DFT results

tetragonal silver indium diselenide / GGA-PBEsol (remark: doubtful: it includes the strain energy of another functional's geometry) / formation energy -0.35 eV/atom [experiment: formation enthalpy = -241.8 kJ/mol]
Cr₂OTeCl₂ [Pmm2] / GGA-PBE (remark: doubtful: it includes the strain energy of another functional's geometry) / formation energy -0.89 eV/atom
W5Ni4Sb4 [I4/m] / GGA-PBE / formation energy 0.32 eV/atom
ordered Sc₀.₇₅Ga₀.₂₅N [C2/m] / r²SCAN / formation energy -1.67 eV/atom
Ca₆Mg₁₇Mn₆ [Fm-3m] / GGA-PBE / formation energy 0.10 eV/atom
SnHfS₂Se₂, ultrathin sheet / LDA (remark: doubtful: it includes the strain energy of another functional's geometry) / formation energy -0.84 eV/atom
AuBe [R-3m] / GGA-PBE / formation energy 0.15 eV/atom
Ta₂Se₅ [Pbam] / GGA-PBEsol / formation energy -0.35 eV/atom
Zr2PtNiGe2 [P-4m2] / r²SCAN / formation energy -0.98 eV/atom
Pd₂HgCoO₄ [C2/m] / LDA / formation energy -0.74 eV/atom
TaSn₂S₆ [P-3m1] / PBE+D3(BJ) / formation energy -0.72 eV/atom
Sn3C2Ge [P3m1] / LDA / formation energy 0.76 eV/atom
NbSn₃Te₈ [P-6m2] / r2SCAN+D3(BJ) (remark: doubtful: it includes the strain energy of another functional's geometry) / formation energy -0.09 eV/atom
CoFePt₃Ni₃ [P-4m2] / PET-OMat-S (machine-learned potential) / formation energy -0.13 eV/atom
Sr₃Hg₃As₂P [P-6] / GGA-PBE / formation energy -0.64 eV/atom
HfZrCrN₃ [P3m1] / LDA (remark: doubtful: it includes the strain energy of another functional's geometry) / formation energy -1.61 eV/atom
GaAl₂N₂As [P2₁] / PET-OMat-S (machine-learned potential) / formation energy -0.70 eV/atom
Sr₂MgWS₆ [I4/m] / r²SCAN (remark: doubtful: it includes the strain energy of another functional's geometry) / formation energy -1.40 eV/atom
YInAl₆O₁₂ [P1] / SevenNet-l3i5 (machine-learned potential) / formation energy -2.81 eV/atom
TaSiC2 [R3m] / r²SCAN (remark: doubtful: it includes the strain energy of another functional's geometry) / formation energy -0.02 eV/atom
phosphorus(III) chloride [P6₃] / rev-vdW-DF2 / formation energy -0.82 eV/atom
magnesium tin nitride [Ima2] / PET-OMat-S (machine-learned potential) / formation energy -0.02 eV/atom
Hf₂SnSe₆ [P-3m1] / PBE+D3(BJ) / formation energy -1.00 eV/atom
In2AlNSb2 [I-4m2] / GGA-PBEsol / formation energy 0.16 eV/atom
V2MnFe [P4/mmm] / vdW-DF-cx / formation energy -0.25 eV/atom
MnNiAl₂ [P4/mmm] / r²SCAN (remark: doubtful: it includes the strain energy of another functional's geometry) / formation energy -0.50 eV/atom
ordered Mg₀.₂₅Cd₀.₃₇₅Hg₀.₃₇₅O [Pm] / LDA (remark: doubtful: it includes the strain energy of another functional's geometry) / formation energy -1.33 eV/atom
MoSSe, ultrathin sheet / r²SCAN (remark: doubtful: it includes the strain energy of another functional's geometry) / formation energy -0.86 eV/atom
HfSnGe2O8 [Cmmm] / GGA-PBEsol / formation energy -2.18 eV/atom
VTaNbC₃ [P3m1] / PET-OMat-S (machine-learned potential) / formation energy -0.52 eV/atom
CdZnSeTe [P3m1] / GGA-PBE / formation energy -0.55 eV/atom
ordered Mg₀.₅Zn₀.₅O [P3m1] / GGA-PBEsol / formation energy -2.08 eV/atom